First-principles data

ωB97M-V//r2SCAN+rVV10 run on a-HfO2 slab with 6.7 surface OH per nm², tetraisopropoxohafnium adsorbed on a full inhibitor layer of acetic acid (bound by AcOH + OH* → C2H3O2* + H2O; 6.7 per nm²), less one molecule per cell,, 1.19 nm² cell (remark: not checked against measurements; a better pose may have been missed; crowded by its periodic images; one patch of a glass that a learned potential made) finished: molecular adsorption energy (negative if bound) = -0.97 eV
rev-vdW-DF2//r2SCAN+rVV10 run on bare TiN(100), RuO4 adsorbed on a full inhibitor layer of butanal (bound by butanal → C4H7O* + ½ H2; 5.6 per nm²), less one molecule per cell,, 1.78 nm² cell (remark: not checked against measurements) finished: molecular adsorption energy (negative if bound) = -2.04 eV
transition-state theory on HSE06-D3(BJ)//r2SCAN+rVV10 run on a-SiO2 slab with 4.1 surface OH per nm², reaction Ru(PhEt)(Et-chd) → Ru(PhEt)* + Et-chd (Ru(PhEt)(Et-chd) = (1-ethyl-1,4-cyclohexadiene)(ethylbenzene)ruthenium) at a full inhibitor layer of (dimethylamino)trimethylsilane (bound by SiMe3(NMe2) + H* → SiC3H9* + C2H7N; 2.8 per nm²), less one molecule per cell,, 1.45 nm² cell, gas at 10 Pa (remark: not checked against measurements; a spectator ligand has slipped on or left its metal; from a constrained structure, not a true saddle; one patch of a glass that a learned potential made; the constraint may raise the top; the slab has a lower form; the true top may be higher; with estimated vibrations) finished: log10 of the net turnover frequency in s⁻¹ at 150 °C, neglecting competing reactions = -24.7, log10 of the net turnover frequency in s⁻¹ at 250 °C, neglecting competing reactions = -20.4, log10 of the net turnover frequency in s⁻¹ at 350 °C, neglecting competing reactions = -17.4